Calculated properties

Calculations on zinc-blende ZnS (F-43m) (-0.5% biaxial strain in the (001) plane) with CHGNet 0.3.0 (machine-learned potential) yield a lowest Γ-point phonon frequency excluding acoustic modes (imaginary reported as negative) of 234.3 1/cm.